1. Ag3Ni2PtO6 (space group C2/m, #12), neutral nickel-on-silver antisite (site 1 of 2), 36-atom cell: PBEsol (remark: doubtful) density of states within about 0.4 eV of the Fermi level 0.360 states/eV per atom, spin polarisation near the Fermi level 74.54 %, net spin moment of the cell 7.975 μB, largest spin moment on one atom 1.107 μB
2. ordered Ta0.75Nb0.25Mo (space group Im-3m, #229): LDA (remark: doubtful: it includes the strain energy of another functional's geometry) energy of mixing from Ta3Mo5 and Ta3Nb5 in the Im-3m structure -47.90 meV/atom
3. Zn6Ni5Mn (space group Immm, #71), (001) slab, 16.9 Å film: HSE06 magnetic moment 0.31 μB per atom
4. NaBaIrH6 (space group F-43m), neutral Na-on-Ir antisite, 72-atom cell, from the pure elements: PBEsol formation energy 7.89 eV